According to r2SCAN, monoclinic ordered MoAs0.5P1.5 (space group Cm) has a work of adhesion to Zn(0001) by r2SCAN of 0.63 J/m² and a wetting ratio with Zn(0001) by r2SCAN of 0.804.